low-density non-crystalline InGaZnO4 (mass density 5.53 g/cm³), Ga atom (neighbours O at 1.82, 1.84, 1.85 and 1.85 Å; nearest metal In at 3.03 Å; 4.74 Å from the defect) at an O vacancy with one H 2.3 Å away (charge 0; as H on metal; the missing O was bonded to 1 Ga and 2 Zn; the metals nearest to the vacant site are Ga at 1.6 Å, Zn at 2.0 Å, Zn at 2.7 Å, Ga at 3.0 Å and Ga at 3.7 Å) by LAK on r2SCAN geometries (remark: a learned potential made the glass; the structure isn't a minimum in HSE06; it may ionize in a larger cell; this form is never the stable one in HSE06) -> net s spin on the atom (in its PAW sphere) 0.003 electrons, net p spin on the atom (in its PAW sphere) 0.002 electrons, net d spin on the atom (in its PAW sphere) 0.001 electrons